First-principles data

HSE06 hybrid DFT gives the (110) facet of Ba2CaRuO6 (space group Fm-3m, cubic) (5.9 Å thick film) (remark: not the ground state) a VBM depth below vacuum of 5.12 eV.
HISS gives a neutral missing Co atom in a sheet of CoFCl (36 atoms per supercell) (remark: doubtful) a VBM depth below vacuum of 8.46 eV.
BLYP gives the (010) facet of Pb3S2Te (space group C2/c, monoclinic) (19.5 Å thick film) a VBM depth below vacuum of 4.41 eV.
r2SCAN+SOC predicts that the (010) facet of KZrSe2F (space group P2_1/m, monoclinic) (7.7 Å thick film) has a VBM depth below vacuum of 5.57 eV.
HSE06@PBE gives the (11-20) surface of CsO3Cl (space group R3m) (6.3 Å film) a VBM depth below vacuum of 7.34 eV.
HSE06 hybrid DFT predicts that the (001) facet of Tl2Pd3Se4 (space group Fmmm, orthorhombic) (12.0 Å thick film) has a VBM depth below vacuum of 4.97 eV.
r2SCAN+SOC predicts that the (100) facet of Cu2CdSiS4 (space group I-42m, tetragonal) (8.1 Å thick film) has a VBM depth below vacuum of 5.75 eV.
rVV10 predicts that a two-dimensional (2D) nanosheet of LaH2Cl (space group R-3m, rhombohedral) (3-layer) has a VBM depth below vacuum of 6.42 eV.
r2SCAN meta-GGA predicts that a two-dimensional (2D) nanosheet of WSSe (space group Pmma, orthorhombic) (1L) has a VBM depth below vacuum of 5.57 eV.
DFT-LDA predicts that a two-dimensional (2D) nanosheet of ZrTeS4 (space group C2/m, monoclinic) (3-layer) has a VBM depth below vacuum of 6.11 eV.
DFT-LDA predicts that a two-dimensional (2D) nanosheet of ThOI2 (space group R3m, rhombohedral) (2-layer) has a VBM depth below vacuum of 5.94 eV.
r2SCAN meta-GGA predicts that the (010) facet of PbSnSTe (space group Cm, monoclinic) (8.6 Å thick film) has a VBM depth below vacuum of 4.67 eV.